Simulation summary

MgTe (#223) by r2SCAN+rVV10 => calculated lowest direct bandgap 2.68 eV; vs experimental value: MgTe (zincblende, F-43m): band gap = 3.4 eV (direct, low temperature)